Within r2SCAN+D3(BJ), Al₂B₃P₄As (R3m) is found to have a volume of 15.3 Å3/atom. Within DFT (LDA), Cu₂GeSSe₂ (Cmc2₁) is found to have a formation energy from the elements of -0.28 eV per atom. Within SevenNet-l3i5 (machine-learned potential), CuPdSn₈ (C222) is found to have a volume of 24.7 Å3/atom. Ca2AgInTe4 (I-42m) was studied in PET-MAD-S 1.6+D3(BJ) (machine-learned potential), where its volume equals 38.1 Å3/atom. rock-salt BaO (Fm-3m) (-2.4% biaxial strain in the (001) plane) was studied in DFT-PBEsol, where its total energy per atom referenced to zero strain equals 12.31 meV per atom and its mean in-plane stress (negative in compression) equals -4.220 GPa. ordered CsMgP₀.₅As₀.₅ (P4mm) was studied in PET-MAD-S 1.6 (machine-learned potential), where its arithmetic mean of the Voigt and Reuss shear moduli equals 18.67 GPa, its VRH-averaged elastic modulus E equals 43.69 GPa, its C11 equals 62.36 GPa, its C12 equals 6.37 GPa, its C13 equals 12.58 GPa and its C33 equals 25.00 GPa. Within DFT-PBEsol, L12 TiAl₃ (remark: without LO-TO splitting) is found to have a top zone-centre optical mode of 353 cm^-1. ZrTaSeTe₃ (P3m1) (under biaxial strain of -0.5% in the (0001) plane) was studied in rVV10 (remark: without LO-TO splitting), where its top zone-centre optical mode equals 240 cm^-1.